First-principles data

transition-state theory on optB88-vdW//r2SCAN+rVV10 (no better than guessing on published processes) gives the initial uptake of Mo(CO)6 after the inhibitor benzenethiol (100 Pa; a layer with a one-molecule gap in each cell wherever it stays) on bare W(110) vs. amorphous Si<sub>3</sub>N<sub>4</sub>, NH<sub>2</sub> and NH densities 4.3 and 4.3 nm⁻² (under 10 Pa of precursor) (remark: r2SCAN+rVV10 missed its lab check on sticking probabilities; first steps on ideal surfaces, not a film's selectivity; one patch of a glass that a learned potential made; the slab has a lower form; this approach missed its lab check on selectivity; uptake on W(110) may be too high) a log10 of the relative uptake rate on W(110) versus Si<sub>3</sub>N<sub>4</sub> at 150 °C of 10.4, a log10 of the relative uptake rate on W(110) versus Si<sub>3</sub>N<sub>4</sub> at 250 °C of 9.2 and a log10 of the relative uptake rate on W(110) versus Si<sub>3</sub>N<sub>4</sub> at 350 °C of 10.9.